InP, shear strain of +2.4% between the [110] and [001] directions by DD-RSH-CAM => computed min. direct gap 1.267 eV [experiment: unstrained InP (F-43m): band gap = 1.3 eV (300 K)]
ZnAg2SiS4 in I-4 by ωB97X => computed min. direct gap 7.663 eV [experiment: ZnAg2SiS4 (Pc): optical gap = 3.28 eV]
15R-SiC in R3m by HSE06 => computed min. direct gap 4.269 eV [experiment: SiC (3C, F-43m): smallest direct gap = 6.0 eV (298 K)]
ordered KMgAs0.5Sb0.5 in P4mm by DD-r²SCANH => computed min. direct gap 2.211 eV